First-principles data

Q: What does transition-state theory on rev-vdW-DF2//r²SCAN+rVV10 give for the reaction SiMe3(OMe) → SiMe3* + OMe* (SiMe3(OMe) = methoxytrimethylsilane) on bare Ru(0001) slab (10 Pa gas pressure, 1.01 nm² cell) (remark: this method missed its lab check on sticking probabilities; from a constrained structure, not a true saddle; with estimated vibrations)?
A: The log10 of the rate constant of the reaction from the adsorbed state in s⁻¹ (250 °C) is 6.1.

Q: What does optB88-vdW//r²SCAN+rVV10 give for the reaction Hf(NMe2)4 → Hf(NMe2)3* + NMe2* (Hf(NMe2)4 = tetrakis(dimethylamido)hafnium) at a full inhibitor layer of HCOOH (bound by HCOOH → CHO2* + ½ H2; 6.7 per nm²) on bare Cu(111) slab (in-plane cell area 1.48 nm²) (remark: not checked against measurements; a lower path may exist; the inhibitors move aside, over an unknown barrier)?
A: The transition-state energy (relative to the separated reactants) is -0.43 eV and the activation barrier (from the adsorbed state) is 0.72 eV.

Task: estimate the PBEsol on r²SCAN+rVV10 geometries result for a free-standing (001) film of 6 cation layers cut from polar orthorhombic (Pca21) ZrO2 (polar axis c, with 2 × (F⁻ added on the positive face and O replaced by F on the negative face) per 27 Å² cell, faces named by its polarization as cut) (remark: not checked against measurements; the film left that phase as it relaxed, and what it became depends on the search; rough, as the bare film leaves this phase).
Answer: energy change from the bare film (per pair of charges put on the faces, taking up HF and giving off H2O, negative if favorable) -2.947 eV

Q: What does HSE06 on r²SCAN+rVV10 geometries give for strontium replacing hafnium paired with a vacancy of oxygen at the 180-degree domain wall on (010) in polar orthorhombic (Pca21) HfO₂ (tetragonal distortion in antiphase across a Pbca-like boundary, polar layers not offset, net charge 0, pair at nonpolar parent coordinates (0, 0, 0) and (0.25, -0.25, -0.25), O site of coordination number 3, 53 Å² of boundary per pair, boundary motion with O traversing the cation plane) (remark: not checked against measurements; the defect partly reverses its neighbours; the defect changes its form as the wall passes; a layer can be half reversed, so the wall's places are only nominal; the defect's form is only metastable; a lower path may be missing; a lower form on the path isn't counted; a well on the path isn't counted)?
A: The barrier for the wall to step through the defect (easier direction) is 1.066 eV and the barrier for the wall to step through the defect (harder direction) is 1.465 eV.

Task: estimate the HSE06 hybrid DFT result for an adatom of H on free-standing monolayer WSe2 (2H) under 2% biaxial tension (remark: the same atoms are lower as another defect; a charge is only barely stable; such values missed their lab check).
Answer: transition level above valence band (0/-1) 1.77 eV, transition level below conduction band (0/-1) 0.03 eV and transition level relative to the vacuum level (0/-1) -3.80 eV

Task: estimate the RPBE ΔSCF on r²SCAN+rVV10 geometries result for an N atom (in C6H18N3Si; bonded to 2 C and Si; N-C 1.45 Å, N-Si 1.72 Å) of reacted SiH(NMe2)3 (split into C6H18N3Si (on Si) and H (on Ni)) on pristine NiSi(010) in the Pnma setting with b as the smallest lattice parameter (surface concentration Γ = 0.89 nm⁻²) (remark: not checked against measurements; the thin slab distorts; the surface is metastable, as it has a lower form; other products may be lower; the hole is probably overscreened in this small cell).
Answer: core-level N 1s binding-energy shift (relative to N bonded to 2 C and Si in gaseous SiH(NMe2)3, after adding the adsorbate-free surface's work function) 0.06 eV

Q: What does r²SCAN with a full core hole give for an O atom (of a hydroxyl; neighbours Ga at 1.81 Å (which has 4 O), Zn at 1.96 Å (4 O); H at 1.034 Å; 1.03 Å from the defect) at interstitial H (charge +1; as a hydroxyl; nearest metals Ga at 2.2 Å, Zn at 2.3 Å, Zn at 2.4 Å, In at 3.1 Å and Ga at 3.1 Å) in InGaZnO₄ in a low-density amorphous state at 4.75 g/cm³ (remark: such values missed their lab check; a learned potential made the glass; includes a lasting rearrangement of the glass)?
A: The shift of the onset of the O K-edge absorption (relative to the same atom without the defect) is 1.20 eV and the shift of the centroid of the O K-edge absorption (relative to the same atom without the defect) is 0.88 eV.

Q: What does r2SCAN meta-GGA give for an O atom (bonded to 3 Ga; 2.79 Å from the defect) at an O vacancy (charge +2; the missing O was bonded to 4 Ga; nearest metals Ga at 2.1 Å, Ga at 2.1 Å, Ga at 2.1 Å, Ga at 2.2 Å and Ga at 3.3 Å) in amorphous In-Ga oxide (In:Ga = 1:2) (remark: such values missed their lab check; a learned potential made the glass)?
A: The quadrupole coupling C_Q of ¹⁷O is 6.98 MHz and the field-gradient asymmetry η is 0.46.

Task: estimate the HSE06 hybrid DFT result for wz-AlN alloyed with P at an anion fraction of 8.33% (relaxed lattice, Al₄₈P₄N₄₄ simulation cell, single ferroelectric domain) (remark: the same calculation in r2SCAN+rVV10 missed its lab check).
Answer: piezoelectric constant d33 5.4 pm/V, piezoelectric constant d31 -2.1 pm/V, piezoelectric constant d15 -2.6 pm/V and piezoelectric constant d33,f of a clamped film (along c) 4.30 pm/V

Q: What does HSE06 on r²SCAN geometries give for an O atom (bonded to 2 In and 2 Zn at 2.00 to 2.19 Å) in amorphous InGaZnO_x (In/Ga/Zn molar ratio 2/1/1) (undefected host, quenched structure no. 4) (remark: such values missed their lab check; a learned potential made the glass)?
A: The quadrupole coupling C_Q of ¹⁷O is 3.15 MHz.

Task: estimate the rev-vdW-DF2//r²SCAN+rVV10 result for the reaction O(g) → O(surface) on monolayer MoS₂ with 8.6 O per nm² adsorbed (1.40 nm² slab cell) (remark: not checked against measurements; a rebuilt layer, which a real surface needn't reach).
Answer: mean reaction energy (from zero up to this coverage) -4.26 eV

Q: What does transition-state theory on ωB97M-V//r²SCAN+rVV10 give for the reaction H* + H* → H2(g) (recombinative desorption) at two bonded surface atoms (Ga-H and P-H) on otherwise clean (110)-oriented In₀.₅Ga₀.₅P surface (in-plane supercell area 1.36 nm²) (remark: r2SCAN+rVV10 missed its lab check on barriers; a higher saddle may lie on the way; one random arrangement of the alloy)?
A: The log10 of the rate constant of crossing the barrier in s⁻¹ (400 °C) is -0.3, the log10 of the rate constant of crossing the barrier in s⁻¹ (550 °C) is 2.2 and the log10 of the rate constant of crossing the barrier in s⁻¹ (700 °C) is 3.9.

Task: estimate the r²SCAN on r²SCAN+rVV10 geometries result for one Xe atom in amorphous hydrogenated silicon carbide (a-SiC:H) containing 42 at.% hydrogen (Si₄₀C₄₄H₆₀ model) (bottleneck site of one supercell, within a ring formed by 10 Si and 10 C atoms, centred 1.31 Å from the closest atom of the undistorted network, shortest contact Xe···H = 2.27 Å) (remark: not checked against measurements; the glass is a bond-switching model).
Answer: barrier to permeation (highest point of the easiest path through the glass, relative to the free gas) 4.07 eV and barrier to diffusion (highest point of the easiest path through the glass, relative to the lowest site) 4.07 eV

Task: estimate the HSE06 on r²SCAN geometries result for InAs (F-43m) with Ge on 6.25% of the In sites (1.1×10²¹ cm⁻³) (periodic array of neutral dopants, at the undoped r2SCAN+rVV10 lattice, no spin-orbit coupling) (remark: this method missed its lab check; the sampled k-points may miss some valleys).
Answer: rise of the absorption edge (undoped host with as many electrons in jellium) 1.578 eV, optical effective mass (undoped host with as many electrons in jellium) 0.248 m_e and unscreened plasma energy (undoped host with as many electrons in jellium) 2.49 eV

Task: estimate the LC-ωPBE result for a Ge dangling bond (backed by three Ge) near the interface of SiO2 on Ge(001) (0.7 Å into the Ge from interface 1, total charge 0, reaction: Ge• + H2O → Ge-OH + H) (remark: one path at one site in one model; a route with other bond changes is lower; the released atom ends up bonded, not free; an end point may not be fully relaxed; more than one step, with one saddle converged; not checked against measurements).
Answer: energy of the transition state relative to the neutral dangling bond alone and H2O in the gas 2.04 eV

Task: estimate the CCSD(T)//ωB97X-D3(BJ) result for the gas-phase dissociative ionization e⁻ + HfCl3(OMe) → HfCl3 + OCH3⁺ (rearranged) + 2 e⁻ (remark: not checked against measurements).
Answer: thermochemical threshold energy at 0 K 12.59 eV

Task: estimate the r²SCAN on HSE06 geometries result for a Sb dopant on an Al site in sapphire (Al₂O₃) (charge -3, spin 1/2, about C1 symmetry, nucleus: Al with 6 O at 1.82 to 1.99 Å, 4.65 Å from the atom with the most spin) (remark: this charge is never the stable one; the isotropic part lacks core polarization).
Answer: isotropic ²⁷Al hyperfine coupling a 34.6 MHz and axial ²⁷Al hyperfine coupling b (A∥ = a + 2b) 1.64 MHz

Q: What does RPBE + harmonic transition-state theory on rescaled rev-vdW-DF2 geometries and vibrations give for inward migration of N at the IrSi(011) surface with Si termination (axes b < a < c, 1.3 N atoms/nm², from its most stable site up to 2.15 Å deep to that 2.15 to 4.3 Å deep) (remark: not checked against measurements; a whole plane shifted sideways, so it may depend on the slab's size)?
A: The log10 of the rate constant in s⁻¹ (200 °C) is 2.1, the log10 of the rate constant in s⁻¹ (300 °C) is 4.1 and the log10 of the rate constant in s⁻¹ (400 °C) is 5.4.

Q: What does r2SCAN meta-GGA give for a Si-site vacancy in rhombohedral Ca1 Si2 in R3̄m (multiplicity 6, site-symmetry group 3m, ground-state configuration from the search)?
A: The relaxation volume (96-site supercell) is -8.9 Å³.

Q: What does r²SCAN+rVV10 give for the etch step (*N)2(*NH)SiF + H2O(g) → (*N)2SiF(OH)···*NH2 (H2O adding across the Si-N back bond (to *NH); biaxially strained by -2%) on (0001)-oriented β-Si₃N₄ covered by NH₂ and NH species at respective areal densities of 6.0 and 6.0 per nm² (A_cell = 1.44 nm²)?
A: The length of the new Si-O bond in the product is 1.73 Å and the length of the new N-H bond in the product is 1.03 Å.

Task: estimate the harmonic transition-state theory on optB88-vdW//rev-vdW-DF2 result for NH₂* + O* → NH* + OH* on Mo(321) (remark: the same calculation in rev-vdW-DF2 missed its lab check on barriers).
Answer: log10 of the forward rate constant in s⁻¹ (200 °C, per site at unit coverages) 2.2, log10 of the forward rate constant in s⁻¹ (300 °C, per site at unit coverages) 4.0, log10 of the forward rate constant in s⁻¹ (400 °C, per site at unit coverages) 5.3 and log10 of the backward rate constant in s⁻¹ (300 °C, per site at unit coverages) 7.0

Q: What does r²SCAN+rVV10 with HSE06 band edges + a polaron self-interaction correction give for a La dopant on a Ge site in cristobalite-like GeSe₂ in I4̄2d (remark: less sure for a partly filled d or f shell; a charge may not be stable; this method missed its lab check)?
A: The transition level above valence band (0/-1) is 0.88 eV and the transition level below conduction band (0/-1) is 1.49 eV.

Task: estimate the scalar-relativistic CCSD(T) result for a pair of neutral Br and La atoms in vacuum (lowest-energy electronic solution found, classical scattering integral over the repulsive part of the pair potential, energy as E_CM) (remark: not checked against measurements; less sure, as one determinant describes the pair poorly).
Answer: momentum-transfer cross section (at 100 eV) 5.67 Å², momentum-transfer cross section (at 300 eV) 3.45 Å², momentum-transfer cross section (at 1000 eV) 1.84 Å² and momentum-transfer cross section (at 3000 eV) 0.962 Å²

Q: What does r²SCAN+rVV10//rev-vdW-DF2 give for the reaction SiH2CH3* → SiHCH3* + H* on Sc/Si-terminated ScSi(010) (axes c < a < b) (remark: the same calculation in rev-vdW-DF2 missed its lab check; the program warned about an electronic state)?
A: The activation barrier from the adsorbed reactant is 0.33 eV.